Compound & Case & Theory & Remark & Result \\
\hline
amorphous InGaZnO4 quenched at 270 K/ps & O atom (bonded to 2 In and 1 Zn; 2.89 Å from the defect) at an O vacancy holding two H (charge 0; as two H on metals; the missing O was bonded to 2 In and 2 Ga; nearest metals Ga at 1.8 Å, In at 2.1 Å, Ga at 2.4 Å, In at 2.5 Å and In at 3.6 Å) & r²SCAN & such values missed their lab check; a learned potential made the glass & oxygen-17 quadrupolar coupling C_Q 5.92 MHz; quadrupolar asymmetry 0.26 \\
amorphous mixed oxide of indium, gallium and zinc in the atomic proportions 2:2:1 & O atom (bonded to 2 In and 1 Ga at 1.93 to 2.17 Å), defect-free, melt-quenched sample 6 & r²SCAN & such values missed their lab check; a learned potential made the glass & oxygen-17 quadrupolar coupling C_Q 4.95 MHz; quadrupolar asymmetry 0.50 \\
amorphous mixed oxide of indium, gallium and zinc in the atomic proportions 1:3:6 & O atom (bonded to 1 Ga and 2 Zn; 3.90 Å from the defect) at an O vacancy holding one H (charge +1; as H on metal; the missing O was bonded to 2 Ga and 1 Zn; nearest metals Ga at 1.8 Å, Zn at 2.3 Å, Ga at 2.3 Å, Zn at 3.1 Å and Ga at 3.1 Å) & HSE06 on r2SCAN geometries & such values missed their lab check; a learned potential made the glass; the sign means little, as η is near 1 & oxygen-17 quadrupolar coupling C_Q -4.61 MHz \\
amorphous mixed oxide of indium, gallium and zinc in the atomic proportions 1:3:2 & O atom (bonded to 2 In and 1 Ga; 2.83 Å from the defect) at interstitial H (charge -1; as a hydroxyl; nearest metals Zn at 2.4 Å, Zn at 2.5 Å, Zn at 2.8 Å, In at 2.9 Å and Ga at 2.9 Å) & LAK on r2SCAN geometries & such values missed their lab check; a learned potential made the glass; metals trap two of the electrons, and in HSE06 such forms are almost never as stable as charge +1 & oxygen-17 quadrupolar coupling C_Q 4.05 MHz \\
amorphous indium zinc oxide with an atomic In:Zn ratio of 1:3 & O atom (bonded to 1 In and 4 Zn at 1.95 to 2.27 Å), defect-free, melt-quenched sample 4 & r²SCAN & such values missed their lab check; a learned potential made the glass & oxygen-17 quadrupolar coupling C_Q 1.28 MHz; quadrupolar asymmetry 0.86 \\
amorphous mixed oxide of indium, gallium and zinc in the atomic proportions 3:1:2 & O atom (bonded to 2 In and 1 Zn; to 3 In and 1 Zn without the defect; 3.31 Å from the defect) at an O vacancy holding two H (charge +2; as one H on metal and a hydroxyl; the missing O was bonded to 1 In, 1 Ga and 2 Zn; nearest metals Zn at 1.7 Å, Ga at 2.0 Å, Zn at 2.1 Å, In at 3.0 Å and Ga at 3.4 Å) & r²SCAN & such values missed their lab check; a learned potential made the glass; includes a lasting rearrangement of the glass & oxygen-17 quadrupolar coupling C_Q 4.06 MHz; quadrupolar asymmetry 0.20 \\
amorphous In-Ga oxide (In:Ga = 3:1) & O atom (neighbours Ga at 1.91 Å (which has 5 O), In at 2.09 Å (5 O), In at 2.35 Å (6 O), In at 2.40 Å (6 O); 2.88 Å from the defect) at an O vacancy (charge +2; the missing O was bonded to 2 In and 1 Ga; nearest metals In at 2.1 Å, Ga at 2.4 Å, In at 2.8 Å, In at 3.1 Å and In at 3.5 Å) & r²SCAN & such values missed their lab check; a learned potential made the glass; includes a lasting rearrangement of the glass; the sign means little, as η is near 1 & oxygen-17 quadrupolar coupling C_Q -2.66 MHz; quadrupolar asymmetry 0.94 \\
amorphous mixed oxide of indium, gallium and zinc in the atomic proportions 1:2:1 & O atom (bonded to 1 In and 2 Ga; 3.60 Å from the defect) at an O vacancy (charge 0; the missing O was bonded to 1 Ga and 3 Zn; nearest metals Zn at 1.5 Å, Zn at 1.6 Å, Zn at 1.6 Å, Ga at 2.7 Å and In at 3.5 Å) & HSE06 on r2SCAN geometries & such values missed their lab check; a learned potential made the glass & oxygen-17 quadrupolar coupling C_Q 5.26 MHz \\
amorphous mixed oxide of indium, gallium and zinc in the atomic proportions 1:1:4 & O atom (bonded to 1 Ga and 3 Zn; 3.62 Å from the defect) at interstitial H (charge +1; as a hydroxyl; nearest metals Zn at 2.3 Å, Zn at 2.4 Å, Zn at 2.4 Å, In at 2.5 Å and Zn at 2.6 Å) & r²SCAN & such values missed their lab check; a learned potential made the glass; includes a lasting rearrangement of the glass & oxygen-17 quadrupolar coupling C_Q -1.64 MHz; quadrupolar asymmetry 0.25 \\
amorphous mixed oxide of indium, gallium and zinc in the atomic proportions 2:1:1 & O atom (of a hydroxyl; neighbours Ga at 1.87 Å (which has 4 O), Ga at 1.92 Å (5 O); H at 1.004 Å; 1.0 Å from the defect) at an O vacancy holding two H (charge +2; as one H on metal and a hydroxyl; the missing O was bonded to 2 Ga and 1 Zn; nearest metals Ga at 1.8 Å, Ga at 1.9 Å, Zn at 2.1 Å, Ga at 2.5 Å and Ga at 3.7 Å) & LAK on r2SCAN geometries & such values missed their lab check; a learned potential made the glass & oxygen-17 quadrupolar coupling C_Q 6.27 MHz; quadrupolar asymmetry 0.71 \\
amorphous In-Ga-Zn oxide (In:Ga:Zn = 4:2:3) & O atom (bonded to 1 In and 2 Zn; 3.94 Å from the defect) at interstitial H (charge -1; as a hydroxyl; nearest metals Zn at 2.3 Å, Zn at 2.3 Å, Zn at 2.5 Å, In at 2.7 Å and In at 3.1 Å) & HSE06 on r2SCAN geometries & such values missed their lab check; a learned potential made the glass; it may ionize in a larger cell; metals trap two of the electrons, and in HSE06 such forms are almost never as stable as charge +1 & oxygen-17 quadrupolar coupling C_Q 4.43 MHz \\